First-principles data

Q: What does LDA give for Mo4Se5S3 (Cm) (-1% uniaxial strain along [010])?
A: The calculated energy band gap is 0.8 eV.

Q: What does LAK give for rhombohedral In6AlP5As2 (R3m) (biaxial ε∥ = +1.5%, (0001) plane)?
A: The calculated energy band gap is 1.3 eV.

Task: estimate the HSE06@PBE result for tetragonal ordered CdTe0.5Se0.5 (P-4m2).
Answer: calculated energy band gap 1.1 eV

Task: estimate the RPBE result for tetragonal BaPbTiSnO6 (P4_2/mmc) (-1.6% strain applied along the [001] axis).
Answer: calculated energy band gap 2.7 eV